First-principles data

compound	case	method	remark	σ_m at 100 eV [Å²]	σ_m at 300 eV [Å²]	σ_m at 1000 eV [Å²]	σ_m at 3000 eV [Å²]
an isolated pair of neutral Na and Al atoms	lowest electronic state found, classical scattering by the repulsive part of the potential, by centre-of-mass energy	scalar-relativistic Hartree-Fock	not checked against measurements	2.33	1.32	0.531	0.211
S + Cd system (two neutral atoms in free space)	lowest electronic state found, classical scattering, repulsive part of the potential, vs. center-of-mass energy	scalar-relativistic CCSD(T)	not checked against measurements	3.86	2.38	1.27	0.615